Calculated properties

| Crystal | System | Theory | Remark | Result |
|---|---|---|---|---|
| amorphous indium gallium zinc oxide with an atomic ratio of In:Ga:Zn = 4:1:1 | In atom (bonded to 6 O; 2.59 Å from the defect) at interstitial H (charge -1; as a hydroxyl; nearest metals In at 2.6 Å, In at 2.6 Å, Zn at 2.7 Å, In at 2.8 Å and In at 2.8 Å) | LAK on r2SCAN geometries | such values missed their lab check, which had only other elements; a learned potential made the glass; metals trap two of the electrons, and in HSE06 such forms are almost never as stable as charge +1 | QCC C_Q for In-115 159 MHz |
| amorphous In-Ga-Zn oxide (In:Ga:Zn = 4:2:3) | In atom (bonded to 6 O; 2.63 Å from the defect) at interstitial H (charge +1; as a hydroxyl; nearest metals Zn at 2.4 Å, In at 2.5 Å, Zn at 2.5 Å, In at 2.6 Å and In at 2.6 Å) | HSE06 on r2SCAN geometries | such values missed their lab check, which had only other elements; a learned potential made the glass | QCC C_Q for In-115 -144 MHz |
| amorphous indium gallium zinc oxide with an atomic ratio of In:Ga:Zn = 2:1:2 | In atom (bonded to 5 O at 2.10 to 2.15 Å), quenched structure 3, no defects | LAK on r2SCAN geometries | such values missed their lab check, which had only other elements; a learned potential made the glass | QCC C_Q for In-115 201 MHz |
| a-InGaZnO4 | In atom (with a share of the trapped electrons; neighbours O at 2.12, 2.16, 2.29 and 2.34 Å; nearest metal In at 2.75 Å; 3.36 Å from the defect) at interstitial H (charge -1; as a hydroxyl; nearest metals Zn at 2.4 Å, Ga at 2.4 Å, Zn at 2.5 Å, In at 2.7 Å and In at 2.8 Å) | r2SCAN meta-GGA | such values missed their lab check, which had only other elements; a learned potential made the glass; metals trap two of the electrons, and in HSE06 such forms are almost never as stable as charge +1 | QCC C_Q for In-115 -268 MHz; quadrupolar asymmetry 0.50 |
| amorphous indium gallium zinc oxide with an atomic ratio of In:Ga:Zn = 3:1:1 | In atom (bonded to 6 O; 3.88 Å from the defect) at an O vacancy (charge +2; the missing O was bonded to 2 In, 1 Ga and 1 Zn; nearest metals Zn at 2.1 Å, In at 2.4 Å, Ga at 2.5 Å, In at 2.7 Å and Zn at 3.3 Å) | r2SCAN meta-GGA | such values missed their lab check, which had only other elements; a learned potential made the glass; includes a lasting rearrangement of the glass | QCC C_Q for In-115 128 MHz; quadrupolar asymmetry 0.69 |
| a-In2O3 | In atom (bonded to 5 O; 2.53 Å from the defect) at interstitial H (charge +1; as a hydroxyl; nearest metals In at 2.5 Å, In at 2.6 Å, In at 2.9 Å, In at 3.1 Å and In at 3.3 Å) | HSE06 on r2SCAN geometries | such values missed their lab check, which had only other elements; a learned potential made the glass; the structure isn't a minimum in HSE06 | QCC C_Q for In-115 353 MHz |
| a-In-Ga-O (cation ratio In:Ga = 3:1) | In atom (with a share of the trapped electrons; neighbours O at 2.11, 2.16 and 2.19 Å; nearest metal In at 2.77 Å; 4.14 Å from the defect) at interstitial H (charge -1; as a hydroxyl; nearest metals In at 2.4 Å, In at 2.5 Å, In at 2.6 Å, Ga at 2.9 Å and In at 2.9 Å) | LAK on r2SCAN geometries | such values missed their lab check, which had only other elements; a learned potential made the glass; it may ionize in a larger cell; metals trap two of the electrons, and in HSE06 such forms are almost never as stable as charge +1 | QCC C_Q for In-115 -484 MHz; quadrupolar asymmetry 0.18 |
| amorphous indium gallium zinc oxide with an atomic ratio of In:Ga:Zn = 5:1:6 | In atom (bonded to 5 O; 3.95 Å from the defect) at an O vacancy holding one H (charge +1; as H on metal; the missing O was bonded to 2 In and 2 Zn; nearest metals Zn at 2.0 Å, In at 2.3 Å, Zn at 2.4 Å, In at 2.5 Å and Zn at 2.9 Å) | r2SCAN meta-GGA | such values missed their lab check, which had only other elements; a learned potential made the glass | QCC C_Q for In-115 269 MHz; quadrupolar asymmetry 0.28 |